Computed values

rhombohedral bismuth telluride, Nb_Bi center by r²SCAN+rVV10 → distance from the Nb atom to its nearest neighbour, Te (charge +2) 2.75 Å, displacement of the Nb atom from the lattice site (charge +2) 0.09 Å, distance from the Nb atom to its nearest neighbour, Te (charge +1) 2.83 Å, displacement of the Nb atom from the lattice site (charge +1) 0.17 Å, distance from the Nb atom to its nearest neighbour, Te (charge 0) 2.87 Å, displacement of the Nb atom from the lattice site (charge 0) 0.19 Å